According to HSE06-D3(BJ)//r2SCAN+rVV10, the etch step (*NH)SiF3 + H2O(g) → *NH2 + SiF3(OH)(g) (H2O breaking the last Si-N back bond) on α-cristobalite SiO₂(101) at a single-silanol coverage of 4.9 groups/nm² (1.63 nm² cell) (remark: not checked against measurements; a better way to the gas may need less) has a desorption energy E_des of the volatile product of 1.02 eV. According to rev-vdW-DF2//r2SCAN+rVV10, the etch step (*Si)SiCl3 + *Si-Cl → *Si-*Si + SiCl4(g) (SiCl4 leaving, with a neighbour's Cl; once the site has reacted with 2 Cl2) on Si(100)-(2×1) passivated with one Cl per dimer atom (two per dimer) (1.18 nm² cell) (remark: r2SCAN+rVV10 missed its lab check on desorption; a better way to the gas may need less; includes the strain of a crowded layer) has a desorption energy of the volatile product of -0.06 eV.